Computed values

According to HSE03, a neutral Zn-on-Cu antisite (next to 10 Cu and 2 Zn) in Cu7Zn (Fm-3m) (32-atom cell) has an electronic density of states near the Fermi level (within about 0.4 eV) of 0.225 states/eV per atom. According to DFT-PBEsol, a neutral Ga-on-Mg antisite (site 4 of 5) in Mg14GaSn (P4/mmm) (32-atom cell) has an electronic density of states near the Fermi level (within about 0.4 eV) of 0.423 states/eV per atom. At the BLYP level, Ni3AlZn2Ga (C2/m) shows an electronic density of states near the Fermi level (within about 0.4 eV) of 0.467 states/eV per atom. According to DFT-HSE06, a neutral Al antisite on the La site in LaAl3Ge2 (P63/mmc) (48-atom cell) has an electronic density of states near the Fermi level (within about 0.4 eV) of 0.342 states/eV per atom. According to BEEF-vdW, a neutral Ni-site vacancy in Mo3Ni2N (P4132) (24-atom cell) (remark: doubtful: the average over energy may be far from the value at the Fermi level itself, and can even change the other way) has an electronic density of states near the Fermi level (within about 0.4 eV) of 0.689 states/eV per atom. According to HSE03, a neutral Cu antisite on the Sn site in MgCu9Sn2 (C2/m) (36-atom cell) has an electronic density of states near the Fermi level (within about 0.4 eV) of 0.304 states/eV per atom. At the DFT (LDA) level, Zr6NO2 (Pnnm) shows an electronic density of states near the Fermi level (within about 0.4 eV) of 0.618 states/eV per atom. According to DFT-r2SCAN, a neutral Zn-site vacancy in MgNbZn2 (P4/mmm) (32-atom cell) has an electronic density of states near the Fermi level (within about 0.4 eV) of 0.343 states/eV per atom. At the DFT-HSE06 level, TlSe-type InGaSe2 shows an electronic density of states near the Fermi level (within about 0.4 eV) of 0.101 states/eV per atom. At the DFT-r2SCAN level, a neutral Co antisite on the Ti site in TiMnCoGa (F-43m) (32-atom cell) (remark: doubtful) shows an electronic density of states near the Fermi level (within about 0.4 eV) of 0.646 states/eV per atom, a spin polarization P close to the Fermi level of -25.16 %, a total spin moment ms of the cell of 37.92 μ_B and a maximum spin magnetic moment on a single atom of 3.658 μ_B. At the DFT-HSE06 level, Ba6ZnIn3Ge4 (C2) shows an electronic density of states near the Fermi level (within about 0.4 eV) of 0.345 states/eV per atom. At the DFT-r2SCAN level, Ag substituting for Ni in Y12Ni6Sn (Im-3) (1 in 12) shows an electronic density of states near the Fermi level (within about 0.4 eV) of 0.792 states/eV per atom.